Calculated properties

DFT-PBE run on Na3Ag2Cl5 (space group C2/m), (100) surface, 17.2 Å film finished: VBM depth below vacuum = 6.63 eV
DFT-r2SCAN run on tetragonal ordered Sc0.5Al0.5N (space group P4/mmm, tetragonal), (110) face, 4.3 Å film finished: VBM depth below vacuum = 3.59 eV